## Ru(chd)(CO)3 adsorbed on Ru(10-15) precovered with 5.9 O per nm², 1.69 nm² cell, chd: 1,3-cyclohexadiene
optB88-vdW//rev-vdW-DF2 results
remark: the same calculation in rev-vdW-DF2 missed its lab check on clean surfaces; a ligand is bound by another atom than usual; the layer rearranges into a higher form than its reference, and a lower one may exist; an adsorbed state may be short-lived; the search may have missed a lower arrangement of the layer
adsorbate binding energy (negative = attractive): -2.58 eV

## Mo(CH2CHCH2)4 adsorbed on Mo(110) precovered with 9.1 CO per nm², 1.75 nm² cell
r2SCAN+rVV10//rev-vdW-DF2 results
remark: the same calculation in rev-vdW-DF2 missed its lab check on clean surfaces; includes a transfer of charge that depends on the cell, and is probably overstated
adsorbate binding energy (negative = attractive): -1.03 eV